Simulation summary

1. body-centered cubic Ar: evGW@r2SCAN computed band gap 14.69 eV [measured: Ar (solid): band gap = 14.2 eV (ionization to conduction band bottom)]
2. hexagonal LaSH (P-6m2, hexagonal): DFT (PBEsol) computed band gap 1.81 eV
3. cubic Sr2LuFeO6 (Fm-3m, cubic): r2SCAN+SOC computed band gap 0.71 eV
4. tetragonal YCrPd6 (P4/mmm, tetragonal): HSE12s (remark: not the ground state) computed band gap 0.00 eV
5. La2WO6 (Pmn21), -1.5% biaxial strain in the (001) plane: TASK computed band gap 3.84 eV
6. Fe6InSb (P4/mmm), +3.6% biaxial strain in the (001) plane: HSE12 computed band gap 0.00 eV
7. monoclinic Rb2SrCaAsP (Pm, monoclinic), +3% strain along the [100] axis, no transverse cell relaxation: PBE0 computed band gap 2.38 eV
8. tetragonal Li2CaGeSe4 (I-42m, tetragonal), lattice parameters set to Li2PbGeSe4 values: evGW@r2SCAN computed band gap 3.06 eV
9. trigonal Cs2PtF6 (P-3m1, trigonal), +2.25% shear, axes [1-100] and [11-20]: B3LYP computed band gap 5.03 eV
10. tetragonal InAlSb2 (P-4m2, tetragonal), at p = 2 GPa: DFT (PBEsol) computed band gap 0.72 eV
11. orthorhombic CdZnS2 (Pna21, orthorhombic): r2SCAN+rVV10 computed band gap 1.99 eV
12. trigonal In2Bi2Se5 (P-3m1, trigonal): sX-LDA computed band gap 0.00 eV
13. cubic Kr (Fm-3m, cubic), at p = 8 GPa: HISS computed band gap 9.90 eV [measured: Kr (solid) at ambient pressure: band gap = 11.6 eV (ionization to conduction band bottom)]
14. rhombohedral GaAl3BP5 (R3m, rhombohedral): MS-B86bl computed band gap 1.46 eV
15. trigonal BaHfSb2O8 (P-3m1, trigonal): SCAN computed band gap 3.02 eV
16. tetragonal Al2SnSe (I-42d, tetragonal), at p = 4 GPa: GW (G0W0 from HSE06) computed band gap 1.69 eV
17. cubic Ti4Nb4Ta4CoCu3 (P-43m, cubic): HSE06 hybrid DFT computed band gap 0.00 eV
18. orthorhombic Ti2Ru7 (Fmmm, orthorhombic), +0.5% [001] uniaxial strain: HSE12s computed band gap 0.00 eV
19. trigonal In4NPBi2 (P3m1, trigonal), at p = 8 GPa: HSE06 hybrid DFT computed band gap 0.00 eV
20. tetragonal TiMn2Al (P4/mmm, tetragonal): TM (remark: doubtful) computed band gap 0.00 eV
21. orthorhombic InAlAsSb (Pmmn, orthorhombic): HSEsol computed band gap 0.00 eV
22. tetragonal LaAgGe2Al (I-4m2, tetragonal): BEEF-vdW computed band gap 0.00 eV
23. orthorhombic MgHg4Zn2Te7 (Imm2, orthorhombic): HSE06 hybrid DFT computed band gap 0.79 eV
24. rhombohedral La6IrO12 (R-3, rhombohedral): revPBE0 (remark: doubtful: the run may have ended in a false, metastable or unconverged electronic or spin state) computed band gap 2.17 eV